We ran HSE on a neutral Cr vacancy in cubic rubidium chromium hydride (Rb3CrH6) (Fm-3m, No. 225) (40-atom supercell) (remark: doubtful: the moment doesn't fit the electron count, so bands are partly filled on this k-mesh) and found that its theoretical largest gap near EF is 3.722 eV, its theoretical E_gap (HOMO-LUMO) is 0.000 eV, its total magnetic moment per cell is 9.25 μ_B and its largest local spin magnetic moment μ_spin is 3.128 μ_B.
We ran HSE on the (110) surface of LiTaIrAl (F-43m) (15.1 Å film) and found that its theoretical energy gap is 0.00 eV.